Simulation summary

P substituting for Si at the (211) twin boundary in C11b WSi2, one solute atom per 0.85 nm² by PBEsol (remark: not checked against measurements) -> segregation energy at the most stable site, relative to a substitutional site in bulk WSi2 (negative = favorable segregation) -0.53 eV
S substituting for W at the coincidence interface of tetragonal WSi2(110) with N-terminated TiN(111), substituting on the most compressed W site, one solute atom per 0.71 nm², matched at 4:9 surface cells, rotated by 0.2°, TiN strained by 1.2% and 0.4% by r²SCAN (remark: not checked against measurements; an idealized interface, with no sites tried inside the TiN; the solute relaxes over 1 Å off that site) -> segregation energy E_seg (zero: solute substituting in bulk WSi2, negative: bound) -4.59 eV